Simulation summary

RPA (VASP, k points: 12) gives oxygen on a monolayer of Ni on Ni on Cu(111) at +2% strain an oxygen adsorption energy (θ = 1/4 ML) of -2.44 eV. r²SCAN (VASP, free layers: 2, k points: 12, layers: 7) gives oxygen on a monolayer of Pt on Pt on Pd(111) an oxygen adsorption energy (θ = 1/4 ML) of -1.15 eV. the mean of r²SCAN and BEEF-vdW gives oxygen on the (110) face of tantalum subjected to -2% strain an oxygen adsorption energy (θ = 1/4 ML) of -4.93 eV, an adsorption energy E_ads of the O added between 1/4 and 1/2 ML of -4.73 eV, a differential O chemisorption energy (1/2 → 1 ML) of -3.86 eV, a work function shift at 1/4 ML coverage of -0.31 eV, a vertical vibrational frequency of oxygen at a coverage of 1/4 monolayer of 491 cm-1 and an energy change ΔE for reversing the order of the top two layers beneath an oxygen adlayer of 0.00 eV/atom. the mean of r²SCAN and BEEF-vdW gives oxygen adsorbed on a single atomic layer of technetium on silver (111) an oxygen adsorption energy (θ = 1/4 ML) of -4.54 eV, an adsorption energy E_ads of the O added between 1/4 and 1/2 ML of -3.90 eV and an energy change ΔE for reversing the order of the top two layers beneath an oxygen adlayer of 1.3 eV/atom.